First-principles data

formula	space group	case	theory	remark	surface formation energy [J m-2]
RbCuBr2	C2/c	(20-1) surface	r²SCAN+rVV10	perhaps lowered by a distortion	0.24
Ba₃MgIr₂O₉	P6₃/mmc, hexagonal	(101̄0)-oriented surface	r2SCAN	-	1.02